{"formula": "alpha-phase Al2O3 with a clean exposed (0001) plane", "case": "ordered monolayer of the thiol C18H38S (R-SH → RS* + H*, R = octadecyl, H* on a surface anion), 3.41 molecules per square nanometre, with 2 in the computational cell", "xc": "r2SCAN+rVV10 on rev-vdW-DF2 geometries", "remark": "not checked against measurements", "energy change per molecule on reaction of the gas with the uncoated surface (negative if energy is released) [eV]": -2.97}
{"formula": "bare SnO2(110) in the rutile structure", "case": "ordered monolayer of the alcohol C8H18O (R-OH → RO* + H*, R = octyl, H* on a surface anion), 3.11 molecules per square nanometre, with 2 in the computational cell", "xc": "optB88-vdW on rev-vdW-DF2 geometries", "remark": "not checked against measurements; sensitive to the slab's thickness", "energy change per molecule on reaction of the gas with the uncoated surface (negative if energy is released) [eV]": -2.59}